Calculated properties

* the reaction Ti(N(CH3)2)2Cl2* + AlCl3* → Ti(N(CH3)2)2Cl* + AlCl4* on Al-terminated Al3Ti(110): harmonic transition-state theory on optB88-vdW//rev-vdW-DF2 (remark: the same calculation in rev-vdW-DF2 missed its lab check on barriers; further bonds break past the saddle) log10(k_f/s⁻¹) at 200 °C, per site at unit coverages 5.8, log10(k_f/s⁻¹) at 300 °C, per site at unit coverages 7.1, log10(k_f/s⁻¹) at 400 °C, per site at unit coverages 8.0, log10 of the reverse rate constant in s⁻¹ at 300 °C, per site at unit coverages 9.9
* CH₃C(CH)CH₂* → CH₃CCH₂* + CH* on N/Ti-terminated TiN(100): harmonic transition-state theory on optB88-vdW//rev-vdW-DF2 (remark: the same calculation in rev-vdW-DF2 missed its lab check on barriers) 200 °C forward rate constant, log10(k/s⁻¹) -5.8, 300 °C forward rate constant, log10(k/s⁻¹) -2.6, 400 °C forward rate constant, log10(k/s⁻¹) -0.4, log10 of the reverse rate constant in s⁻¹ at 300 °C, per site at unit coverages 6.9
* reaction AlH2(acac)* → AlH(acac)* + H* on Al/Sc-terminated Al3Sc(111), acac: acetylacetonate: harmonic transition-state theory on r²SCAN+rVV10//rev-vdW-DF2 (remark: the same calculation in rev-vdW-DF2 missed its lab check on barriers) 200 °C forward rate constant, log10(k/s⁻¹) 11.0, 300 °C forward rate constant, log10(k/s⁻¹) 11.4, 400 °C forward rate constant, log10(k/s⁻¹) 11.6, log10 of the reverse rate constant in s⁻¹ at 300 °C, per site at unit coverages 7.1, log10 of the reactive sticking coefficient at 300 °C 0.0
* elementary step N₂H₄* → NH₂NH* + H* on NH-covered Rh(111) with 4.0 preadsorbed NH per nm², lateral cell area: 1.01 nm²: harmonic transition-state theory on rev-vdW-DF2 (remark: this method missed its lab check on clean surfaces' barriers) 200 °C forward rate constant, log10(k/s⁻¹) 5.5, 300 °C forward rate constant, log10(k/s⁻¹) 6.7, 400 °C forward rate constant, log10(k/s⁻¹) 7.5, log10 of the reverse rate constant in s⁻¹ at 300 °C, per site at unit coverages 4.7
* fragmentation of surface-bound SiCl₂SiCl₃ into surface-bound SiCl₃ and SiCl₂ on the Si-terminated (021) plane of C49-type TiSi₂ (a shortest, b longest): harmonic transition-state theory on rev-vdW-DF2 (remark: this method missed its lab check on barriers) 200 °C forward rate constant, log10(k/s⁻¹) 6.9, 300 °C forward rate constant, log10(k/s⁻¹) 7.9, 400 °C forward rate constant, log10(k/s⁻¹) 8.6, log10 of the reverse rate constant in s⁻¹ at 300 °C, per site at unit coverages 2.4
* Al(C₂H₅)₂Cl* → Al(C₂H₅)₂* + Cl* on Al/Ir-terminated IrAl(110): harmonic transition-state theory on r²SCAN+rVV10//rev-vdW-DF2 (remark: the same calculation in rev-vdW-DF2 missed its lab check on barriers) 200 °C forward rate constant, log10(k/s⁻¹) 10.6, 300 °C forward rate constant, log10(k/s⁻¹) 11.0, 400 °C forward rate constant, log10(k/s⁻¹) 11.2, log10 of the reverse rate constant in s⁻¹ at 300 °C, per site at unit coverages 11.6, log10 of the reactive sticking coefficient at 300 °C 0.0
* CH₂CCCHCHC* → CHCCCHCHC* + H* on Ni/Si-terminated NiSi(111): harmonic transition-state theory on r²SCAN+rVV10//rev-vdW-DF2 (remark: the same calculation in rev-vdW-DF2 missed its lab check on barriers) 200 °C forward rate constant, log10(k/s⁻¹) -1.3, 300 °C forward rate constant, log10(k/s⁻¹) 1.3, 400 °C forward rate constant, log10(k/s⁻¹) 3.1, log10 of the reverse rate constant in s⁻¹ at 300 °C, per site at unit coverages -0.2
* reaction Ru(Me-amd)* → Ru* + Me-amd* on Ru/Si-terminated CsCl-type RuSi(110), Me-amd: N,N'-dimethylacetamidinate: harmonic transition-state theory on RPBE//rev-vdW-DF2 200 °C forward rate constant, log10(k/s⁻¹) 0.2, 300 °C forward rate constant, log10(k/s⁻¹) 2.1, 400 °C forward rate constant, log10(k/s⁻¹) 3.4, log10 of the reverse rate constant in s⁻¹ at 300 °C, per site at unit coverages 7.3
* cleavage of adsorbed SiHN(C(CH₃)(NCH₃))(CH₃) into surface-bound N,N'-dimethylacetamidinate and SiH on the silicon-terminated (011) face of MnP-type RhSi (axes chosen so that b < a < c), Me-amd: N,N'-dimethylacetamidinate: harmonic transition-state theory on rev-vdW-DF2 (remark: this method missed its lab check on barriers; the saddle has no imaginary mode on a rigid slab) 200 °C forward rate constant, log10(k/s⁻¹) 5.0, 300 °C forward rate constant, log10(k/s⁻¹) 6.3, 400 °C forward rate constant, log10(k/s⁻¹) 7.2, log10 of the reverse rate constant in s⁻¹ at 300 °C, per site at unit coverages 8.9
* PO* dissociation to O* and P* on the Ir(211) surface: harmonic transition-state theory on optB88-vdW//rev-vdW-DF2 (remark: the same calculation in rev-vdW-DF2 missed its lab check on barriers) 200 °C forward rate constant, log10(k/s⁻¹) 4.9, 300 °C forward rate constant, log10(k/s⁻¹) 6.2, 400 °C forward rate constant, log10(k/s⁻¹) 7.2, log10 of the reverse rate constant in s⁻¹ at 300 °C, per site at unit coverages 2.7
* surface decomposition of AlBrI* to AlI* + Br* on the Al termination of Al₃Ta(110): harmonic transition-state theory on r²SCAN+rVV10//rev-vdW-DF2 (remark: the same calculation in rev-vdW-DF2 missed its lab check on barriers) 200 °C forward rate constant, log10(k/s⁻¹) 6.7, 300 °C forward rate constant, log10(k/s⁻¹) 7.7, 400 °C forward rate constant, log10(k/s⁻¹) 8.4
* the reaction Ru(dmbd)* + O* → Ru(CH3C(CH)C(CH2)CH3)* + OH* on Ru(0001), dmbd: 2,3-dimethylbutadiene: harmonic transition-state theory on RPBE//rev-vdW-DF2 log10(k_f/s⁻¹) at 200 °C, per site at unit coverages -3.3, log10(k_f/s⁻¹) at 300 °C, per site at unit coverages -0.5, log10(k_f/s⁻¹) at 400 °C, per site at unit coverages 1.5, log10 of the reverse rate constant in s⁻¹ at 300 °C, per site at unit coverages 8.7